First-principles data

bare Cu(111), surface Cu atom (bonded to 9 Cu, and to S of the adsorbate; 0.1 Å above the adsorbate-free surface's top heavy atom) beside intact adsorbed EtSH, coverage 1.14 per nm² / r²SCAN ΔSCF on r²SCAN+rVV10 geometries (remark: its lab check passed, but had no case like this) / core-level Cu 2p3/2 binding energy (from the Fermi level, calibrated to one measured line) 932.79 eV / core-level Cu 2p3/2 binding-energy shift (relative to the substrate's own line) -0.01 eV / initial-state part of the Cu 2p3/2 shift (relative to the substrate's own line) 0.06 eV / final-state (screening) part of the Cu 2p3/2 shift (relative to the substrate's own line) -0.07 eV